Calculated properties

| crystal | symmetry | case | functional | remark | result |
|---|---|---|---|---|---|
| BaLa2Zn3 | P4/mmm | - | r²SCAN | - | V/N 28.6 Å3/atom |
| (110) tetragonal La-Y-Ag compound La₅YAg₄ surface | P4/mmm | 10.6 Å thick film | r²SCAN | - | surface energy 0.83 J/m^2 |
| (0001) rhombohedral platinum gold antimonide Pt₃AuSb₈ surface | R3̄ | 3.8 Å thick film | r²SCAN | - | computed band gap 0.00 eV |
| Mn5Si3-type pentatitanium trisilicide | - | Fe_Ti center (15-fold site), 1 out of 20 | GGA-PBEsol | - | density of states within about 0.4 eV of the Fermi energy 0.745 states/eV per atom; degree of spin polarisation around EF -0.88 %; total magnetic moment per cell 2.192 μ_B; maximum site-projected spin moment 1.724 μ_B |
| delafossite CuInO2 | R-3m | - | sX-LDA | - | computed maximum gap around the Fermi energy 1.664 eV; computed electronic gap between occupied and empty levels 1.664 eV |
| Mn2CrCGe | I4/mcm | (100) surface, 7.8 Å film | vdW-DF | - | vacuum work function 3.50 eV |
| (001) monoclinic ordered RuGe₀.₅Si₀.₅ surface | P2₁ | 14.3 Å thick film | r²SCAN | - | surface energy 2.32 J/m^2 |
| sodalite-type C4A3 | - | Se_O center (3-fold site), 1 out of 26 | HSE | - | computed maximum gap around the Fermi energy 4.612 eV; computed electronic gap between occupied and empty levels 4.612 eV |
| (100) β-strontium hafnium sulfide surface | - | 7.0 Å thick film | vdW-DF3-opt1 | doubtful: it includes the strain energy of another functional's geometry | surface energy 0.75 J/m^2 |
| monoclinic indium gallium arsenide In₂GaAs₃ | Pm | C_As center (site 3 of 6), 1 out of 12 | r²SCAN+SOC | doubtful: it includes the strain energy of another functional's geometry | substitution energy E_sub 3.19 eV |
| Pb3S2I2 | - | (110) film, about 12 Å thick (on the ordered crystal's own axes), with Sr for the outermost Pb | HSEsol | - | computed band gap 2.35 eV |
| tetragonal Ti-Pd compound Ti₃Pd₅ | P4/mmm | Na_Ti center (next to 10 Pd and 4 Ti), 1 out of 12 | r²SCAN | - | lattice parameter a 3.283 Å; c-axis length 11.49 Å; ⟨dNN⟩ (dopant site, 14-fold coordination) 2.963 Å; relative change in volume per atom 0.838 % |
| (100) orthorhombic barium nickel silicide BaNi₂Si surface | Pmmn | 10.0 Å thick film | MACE-MPA-0 (machine-learned potential) | - | surface energy 0.97 J/m^2 |
| hexagonal terbium cobalt boride TbCo₃B₂ | P6/mmm | neutral V_Tb center, simulation box of 36 atoms | r²SCAN | - | density of states within about 0.4 eV of the Fermi energy 0.690 states/eV per atom; degree of spin polarisation around EF -40.41 %; total magnetic moment per cell 36.88 μ_B; maximum site-projected spin moment 5.909 μ_B |
| triclinic gadolinium copper oxide Gd₃CuO₆ | P1̄ | - | PBEsol+DMFT | - | largest persistent d-electron local moment in the paramagnet 0.008 μ_B; largest instantaneous d-shell magnetic moment 0.811 μ_B |
| (112̄0) trigonal In₂GaNSb₂ surface | P3m1 | 6.2 Å thick film | GGA-PBEsol | - | electron affinity (EA) 4.50 eV |
| zirconium(IV) sulfide | - | Se_S center in a sheet, 2.08% Se substitution | DFT-LDA | - | ionization energy 6.50 eV |
| (001) pyrite-type GeN₂ surface | Pa3̄ | 4.7 Å thick film | GGA-PBEsol | - | electron affinity (EA) 4.06 eV |
| (110) cubic Ti-Ir-Pd-Cu compound TiIrPdCu surface | F4̄3m | 4.3 Å thick film | HSE12s | - | density of states within about 0.2 eV of the Fermi energy 0.426 states/eV per atom |
| orthorhombic Mg-Pd-Cu compound Mg₂Pd₃Cu₃ | Pmmm | neutral Cu_Mg center, simulation box of 32 atoms | GGA-PBEsol | - | density of states within about 0.4 eV of the Fermi energy 0.290 states/eV per atom |
| monoclinic lanthanum yttrium scandium oxide La₂YScO₆ | Pm | Sr_La center (site 2 of 2), 1 out of 8 | GGA-PBEsol | - | lattice parameter a 5.888 Å; b-axis lattice constant 3.861 Å; c-axis length 6.303 Å; ⟨dNN⟩ (dopant site, 7-fold coordination) 2.561 Å; relative change in volume per atom -0.796 % |
| (010) monoclinic gallium aluminum phosphide Ga₂AlP₃ surface | Cc | 17.3 Å thick film | TASK | - | electron affinity (EA) 3.81 eV |
| LiTlZnSe2 | C2/m | (010) surface, 6.2 Å film | GGA-PBEsol | - | surface energy 0.39 J/m^2 |
| monoclinic rubidium sodium copper phosphide RbNaCuP | P2₁/m | - | GGA-PBEsol | - | E_form -0.30 eV/atom |